First-principles data

compound	space group	system	functional	remark	result	measured
3R-niobium(IV) selenide	-	two-dimensional structure, 2 layers thick	LDA	-	average DOS within approximately ±0.2 eV of the Fermi level 0.854 states/eV per atom	-
Sn3Ge5Si4C4	Cm	-	PBEsol	-	average DOS within approximately ±0.4 eV of the Fermi level 0.285 states/eV per atom; mixing energy relative to Ge2SiC and Sn2SiC in the Pmn21 structure -11.25 meV per atom	-
α-quartz GeO2	P3121	In substituting for Ge, 1 in 9	PBEsol	-	substitution energy 3.5 eV	-
WTiSiGe	Pmm2, No. 25	Mo-for-W substitution, 1 out of 8	r2SCAN	-	average DOS within approximately ±0.4 eV of the Fermi level 0.420 states/eV per atom	-
BAl2P2As(100) surface	Imm2, No. 44	film thickness 7.3 Å	r2SCAN	-	E_surf 1.0 J/m^2	-
Cu2WP2Cl2	-	neutral Cl vacancy in a sheet, 28-atom simulation cell	r2SCAN	-	net spin magnetic moment per cell 1 μB; maximum atom-resolved spin moment 0.336 μB	-
SnSiO4	C2221, No. 20	-	PBE+D3(BJ)	doubtful: it relaxed to a cell whose proportions differ from the given one's by over 8%	V/N 14 Å3/atom	-
Cs4TiGeCl12	R-3m, No. 166	-	HSE06	-	calculated width of the largest electronic gap close to E_F 3.672 eV; calculated E_gap (HOMO-LUMO) 3.672 eV	-
MgAl2N2(11-20) surface	R-3m, No. 166	film thickness 6.1 Å	PBE	-	CBM depth below vacuum 3.1 eV	-
WTiSi2(010) surface	P-6m2, No. 187	film thickness 8.9 Å	PBE	-	average nearest-neighbor distance 2.541 angstrom; z_max − z_min of the slab's atomic positions 7.369 angstrom; shortest interatomic contact 2.494 angstrom	-
CsKTeCl6	F-43m, No. 216	neutral Cl vacancy, 36-atom simulation cell	HSE06	doubtful	calculated width of the largest electronic gap close to E_F 1.688 eV; net spin magnetic moment per cell 1 μB	-
W2GeSi3	Amm2, No. 38	-	PET-OMat-S (machine-learned potential)	-	V/N 14 Å3/atom	-
molybdenum sulfoselenide (MoSeS)	C2/m, No. 12	two-dimensional structure, 2 layers thick	PET-OMat-S+D3(BJ) (machine-learned potential)	-	cleaving energy 0.5 J/m^2	-
WMo2(100) surface	Fmmm, No. 69	film thickness 7.8 Å	WC	doubtful: it includes the strain energy of another functional's geometry	E_surf 4.0 J/m^2	-
ZnCdAl4O8	F-43m, No. 216	-	MACE-MPA-0+D3(BJ) (machine-learned potential)	-	polycrystalline transverse sound velocity 3.979 km s⁻¹; θ_D from elastic constants 614.3 K	-
ScSbSe2Te	R3m	-	HSE06	-	calculated minimum direct band gap 0.756 eV	-
Ti6CN5	C2/m, No. 12	-	PBE	-	average DOS within approximately ±0.4 eV of the Fermi level 0.393 states/eV per atom	-
Mg2ZnS3(11-20) surface	P-3m1, No. 164	film thickness 9.1 Å	PBE+D3	-	CBM depth below vacuum 4.0 eV	-
HfVN2(001) surface	Pmmn, No. 59	film thickness 5.1 Å	r2SCAN	-	workfunction 3.8 eV	-
YZnPO(11-20) surface	R-3m, No. 166	film thickness 3.8 Å	PBE	-	VBM depth below vacuum 4.5 eV	-
CoFe	-	(100) thin film, ≈8 Å thick, Fe → Mn substitution at the outermost Fe sites	LDA	-	workfunction 3.9 eV	-
Mg3Zn2CdO6	Pm	-	MACE-MPA-0 (machine-learned potential)	-	formation energy -2.1 eV/atom	-
ZrSb(001) surface	P213, No. 198	film thickness 11.2 Å	r2SCAN	-	workfunction 4.0 eV	-
Zn4Hg4S4TeSe3	P3m1, No. 156	-	Stillinger-Weber (force field)	-	V/N 25 Å3/atom	-
Mg4H2O5	P-3m1, No. 164	two-dimensional structure, 1L	LDA	-	calculated band gap 2.7 eV	-
InGaS2	-	neutral In vacancy in a sheet, 36-atom cell, from the pure elements	r²SCAN+D4	doubtful: it includes the strain energy of another functional's geometry	E_f 3.1 eV	-
L12 yttrium trialuminide	-	Ca-for-Y substitution, doped with 12.5% calcium	PBEsol	-	average DOS within approximately ±0.4 eV of the Fermi level 0.315 states/eV per atom	-
WCuAl4	Cmme	Ni substituting for Cu, 1 in 6	PBE	doubtful: it includes the strain energy of another functional's geometry	substitution energy -1.0 eV	-
zirconium silicon sulfide (ZrSiS)	P4/nmm, No. 129	(100) surface, film thickness 5.3 Å	LDA	-	average nearest-neighbor distance 2.519 angstrom; z_max − z_min of the slab's atomic positions 3.517 angstrom; shortest interatomic contact 2.452 angstrom	-
Ga8Se5Te3	-	sheet	r2SCAN	-	calculated band gap 2.0 eV	-
GaTe	I4/mcm	-	PBEsol	doubtful	single-crystal elastic constant C44 24.65 GPa; Poisson's ratio (Hill) 0.217; polycrystalline P-wave velocity 3.138 km s⁻¹; polycrystalline transverse sound velocity 1.885 km s⁻¹; θ_D from elastic constants 208.8 K	GaTe (monoclinic, C2/m): Debye temperature = 158 K
NiClI	R3m, No. 160	-	optB88-vdW	doubtful: the gap is so narrow that the bands may be crossed or inverted	calculated band gap 0.1 eV	-